LuPdIn (P-62m), r2SCAN structure by PBEsol => product ρλ of resistivity and mean free path (constant mean free path, along a) 22.0 ×10⁻¹⁶ Ω m², product ρλ of resistivity and mean free path (constant mean free path, along c) 9.23 ×10⁻¹⁶ Ω m², product ρλ of resistivity and mean free path (constant mean free path, from the conductivity's mean over directions) 15.1 ×10⁻¹⁶ Ω m²
cubic Sc2O3 (Ia-3), Na migration by the interstitial mechanism, path: the lowest for long-range travel, charge +1 by PBEsol (remark: not checked against measurements) => migration barrier 1.50 eV, migration volume (positive if pressure raises the barrier) 5.1 Å³, slope of the migration barrier with tensile biaxial strain in the (001) plane (minimum over orientations) -126 meV/%, slope of the migration barrier with tensile biaxial strain in the (001) plane (maximum over orientations) -13 meV/%, slope of the migration barrier with tensile strain under uniaxial stress along [110] (minimum over orientations) -100 meV/%, slope of the migration barrier with tensile strain under uniaxial stress along [110] (maximum over orientations) 39 meV/%
isolated Cu atom on Rh(111) precovered with 1/4 monolayer of N by RPBE (remark: not checked against measurements; the added element's arrangement is assumed) => hopping diffusion barrier in the easiest direction 0.142 eV
wurtzite GaN with 33.3% In on the cation sublattice, ε = 0% (biaxial), (0001) film, Ga32In16N48 SQS supercell, collective wurtzite-to-wurtzite inversion via the layered-hexagonal geometry by HSE06 on r2SCAN+rVV10 geometries (remark: not checked against measurements) => switching barrier 520.0 meV per formula unit
thermal TiSi2 ALD (first pulse: TiBr4, second pulse: SiH3N(CH3)2, substrate: Si-terminated TiSi2(111), Strukturbericht C54), doses: 10 Pa for 2 s then 100 Pa for 10 s, with 5 s purges by a mean-field microkinetic model on rev-vdW-DF2 (worse than guessing on published processes) (remark: this model missed its lab check; some by-products' volatility is assumed; saturation is unsure, as dense layers rebuild the surface; no growth of TiSi2, with solid SiC favoured; that may be false, as this functional puts deposition too far uphill) => net Si growth per cycle (100 °C) 0.00 atoms/nm², net Ti growth per cycle (100 °C) 0.00 atoms/nm², net Si growth per cycle (200 °C) 0.00 atoms/nm², net Ti growth per cycle (200 °C) 0.00 atoms/nm², net Si growth per cycle (300 °C) 0.018 atoms/nm², net Ti growth per cycle (300 °C) 0.0091 atoms/nm²
hydrogenated amorphous silicon carbonitride (SiCN:H) with 39% H (modelled as Si36N22C28H54), reaction Si-N + NH3 → Si-NH2 + H-N of one molecule with one Si-N bond, at one 1.79 Å bond picked for a low product, with the attacked Si bonded to 4 N, and the leaving N to 3 Si at angles of 112° and 127° to the bond by r2SCAN on r2SCAN+rVV10 geometries (remark: the same calculation in r2SCAN+rVV10 missed its lab check on reaction energies; the glass is a bond-switching model) => reaction energy (from the free gas and the empty glass, negative if favourable) -0.98 eV
NiSi2 (Fm-3m), free-standing 0.31 nm thick (111) film, 3 atomic layers, both faces Si-terminated and cut 0.78 Å above the next Ni layer, 300 K, current along [10-1], by projection on atomic spheres by r2SCAN => share of the ballistic conductance (layer 1 from the top, Si) 17.7 %, share of the ballistic conductance (layer 2 from the top, Ni) 64.7 %
native copper oxide modeled as Cu2O(100) with 5.6 bridging OH nm⁻², reaction O-H* + RuO4 → O* and (RuO4·H)*, slab cell with a surface area of 1.43 nm² by HSE06-D3(BJ)//r2SCAN+rVV10 (remark: r2SCAN+rVV10 missed its lab check on barriers; an electron probably moves on adsorption; its electronic state is in doubt) => activation barrier (from the adsorbed state) 0.61 eV
reaction RuCl(NH2)(g) + e⁻ → RuCl⁺(g) + NH2⁻(g) + e⁻ by B2GP-PLYP-D3(BJ)//ωB97X-D3(BJ) (remark: not checked against measurements) => thermochemical threshold energy at 0 K 10.58 eV
ligand-exchange equilibrium [Zn(H2O)6]²⁺ + C3H10N2 ⇌ [Zn(C3H10N2)(H2O)4]²⁺ + 2 H2O in water, ligand, in any protonation state: 1,3-diaminopropane by ωB97M-V/SMD//B3LYP-D4 with no outer waters (remark: this method missed its lab check; the method's mean absolute error on like measurements is 8.1 log units) => log10 of the binding constant at 25 °C 11.0, standard Gibbs energy of reaction at 25 °C -62.7 kJ/mol
α-Al2O3, C-on-Al substitution neighboring a missing Al atom, spin-5/2 center with charge +3 and roughly C1 symmetry by PBEsol on HSE06 geometries => net spin on all the Al atoms -0.04 electrons, net spin on all the C atoms 0.00 electrons, net spin on all the O atoms 5.04 electrons
gallium zinc oxide (amorphous, 1 Ga per 1 Zn), O atom (bonded to 2 Ga and 1 Zn; 3.11 Å from the defect) at interstitial H (charge -1; as H on metal; nearest metals Ga at 1.6 Å, Zn at 2.4 Å, Ga at 3.0 Å, Ga at 3.2 Å and Zn at 3.3 Å) by HSE06 on r2SCAN geometries (remark: such values missed their lab check; a learned potential made the glass; usually not the lowest form at this charge) => quadrupole coupling C_Q of ¹⁷O 5.84 MHz
dissociation of adsorbed CH3C(C)OH into adsorbed CH2C(C)OH and H on Ir(211) by rev-vdW-DF2 (remark: this method missed its lab check) => activation barrier from the adsorbed reactant 0.64 eV
CoAl intermetallic (Pm-3m), free-standing 0.46 nm diameter [110] nanowire, Al3Co3 per period, 6 atoms in total by PBEsol => share of the bulk's bonds lost in the ideal cut (bonds of up to 2.93 Å) 57 %, share of undercoordinated atoms in the ideal cut 100 %
cerium-doped Hf0.5Zr0.5O2, antipolar orthorhombic phase (Pbca), dopant concentration 6.25% of cation sites, film constrained in plane to the (001) net of the polar phase, biaxially strained by +1%, own lowest-energy orientation, alloy modeled by one Hf15Zr15Ce2O64 SQS by LDA (remark: not checked against measurements) => shortest edge of the pseudocubic cell 4.959 Å, middle edge of the pseudocubic cell 5.075 Å, longest edge of the pseudocubic cell 5.267 Å
aqueous cleavage of the Si-O bond of Si(OH)3-OAl(OH)3⁻ (a cluster model of a silicate of Al) by water, associative mechanism, in pure water, 3 extra water molecules treated explicitly by ωB97M-V/C-PCM//B3LYP-D4 (remark: this method missed its lab check; includes the metal's uptake of water; the metal may hold too few waters; forms with a further bridge, which can be much lower, were left out) => Gibbs energy of the reactant complex relative to the separated reactants (25 °C) -7.1 kJ/mol, Gibbs energy of the first transition state relative to the separated reactants (Si-O forms and 2 H transfers, 25 °C) 107.8 kJ/mol, Gibbs energy of the intermediate relative to the separated reactants (adduct, 25 °C) 53.4 kJ/mol, Gibbs energy of the second transition state relative to the separated reactants (Si-O breaks, 25 °C) 53.7 kJ/mol, Gibbs energy of the product complex relative to the separated reactants (25 °C) 16.3 kJ/mol
gas-phase dissociative electron attachment e⁻ + GaMe(SH) → GaMe + SH⁻ by B2GP-PLYP-D3(BJ)//ωB97X-D3(BJ) (remark: not checked against measurements) => thermochemical threshold energy at 0 K -0.13 eV
SrTiO3 glass, reaction Ti-O + H2O → Ti-OH + H-O of one molecule with one Ti-O bond, bond with the minimum transition-state energy among those sampled by PBE0-D3(BJ) on r2SCAN+rVV10 geometries (remark: barely checked against measurements; a learned potential made the glass; probably about 0.2 eV too low, to judge by coupled cluster on molecules; the search is unsure in glasses with a metal; the molecule may have easier ways to react; the attacked bond doesn't fully break; a higher saddle may lie on the way; includes the molecule's move from another atom, where it may react more easily) => activation barrier (from the molecule's lowest state beside the bond) 0.27 eV
amorphous InGaZnO4 cooled from the melt at 270 K/ps, In atom (neighbours O at 2.13, 2.13, 2.20 and 2.30 Å; H at 1.72 Å; nearest metal Zn at 3.19 Å; 1.72 Å from the defect) at interstitial H (charge -1; as H on metal; nearest metals In at 1.7 Å, Zn at 3.0 Å, Ga at 3.2 Å, Zn at 3.4 Å and Zn at 3.5 Å) by LAK on r2SCAN geometries (remark: such values missed their lab check, which had only other elements; a learned potential made the glass; usually not the lowest form at this charge) => quadrupole coupling C_Q of ¹¹⁵In -344 MHz, field-gradient asymmetry η 0.84
Si(100) 2×1 with both atoms of every dimer bearing one H, etch step (*Ge)(*Si)(*SiH)SiF + HF(g) → (*Ge)(*SiH)SiF2 + *SiH (HF breaking the Si-Si back bond; Ge in place of one of the site's Si neighbours), A = 1.18 nm² per surface cell by transition-state theory on r2SCAN+rVV10 (remark: this method missed its lab check on barriers) => log10 of the rate of crossing the barrier in s⁻¹ (from the gas at 1 Torr, per free site, 25 °C) -15.9, log10 of the rate of crossing the barrier in s⁻¹ (from the gas at 1 Torr, per free site, 250 °C) -7.8, log10 of the rate of crossing the barrier in s⁻¹ (from the gas at 1 Torr, per free site, 600 °C) -3.3, log10 of the rate constant of crossing the barrier in s⁻¹ (from the adsorbed state, 25 °C) -12.2, log10 of the rate constant of crossing the barrier in s⁻¹ (from the adsorbed state, 250 °C) -1.7, log10 of the rate constant of crossing the barrier in s⁻¹ (from the adsorbed state, 600 °C) 3.9
wurtzite AlN with Zr on 6.25% of the cation sites and compensating vacancies on 2.08% of the cation sites, (0001) film at -3% biaxial strain, one quasi-random Al44Zr3N48 cell by PBEsol (remark: the same calculation in r2SCAN+rVV10 missed its lab check) => electromechanical coupling kt² 10.6 %
ruthenium complex Ru(cyclo-CCHCHCHCH)(CH3)(CO)2 adsorbed on the (0001) face of Ru by r2SCAN+rVV10//rev-vdW-DF2 (remark: the same calculation in rev-vdW-DF2 missed its lab check) => formation energy (against Ru(s), CH4(g), H2O(g) and H2(g)) 7.60 eV
PF2* → PF* + F* on Co/Si-terminated CoSi(100) by optB88-vdW//rev-vdW-DF2 (remark: the same calculation in rev-vdW-DF2 missed its lab check) => activation barrier from the adsorbed reactant 0.33 eV
gas-phase ion-pair formation e⁻ + SnMe3(tBu) → SnMe2(tBu)⁺ + CH3⁻ + e⁻ by ωB97M-V//ωB97X-D3(BJ) (remark: not checked against measurements) => thermochemical threshold energy at 0 K 9.10 eV